{"formula": "Na5SbO5", "sg": "C2/m", "xc": "r2SCAN", "formation energy [eV per atom]": -1.8}